Calculated properties

Within r2SCAN, a Ga atom (bonded to 4 O; 2.72 Å from the defect) at interstitial H (charge -1; as a hydroxyl; nearest metals Ga at 2.5 Å, Ga at 2.5 Å, Ga at 2.7 Å, Ga at 3.0 Å and Ga at 3.1 Å) in amorphous oxide of In and Ga in the atomic ratio 1:5 (remark: such values missed their lab check; a learned potential made the glass; metals trap two of the electrons, and in HSE06 such forms are almost never as stable as charge +1; includes a lasting rearrangement of the glass) is found to have a NQCC C_Q for Ga-71 of 20.4 MHz and an asymmetry η_Q of the quadrupole coupling tensor of 0.47.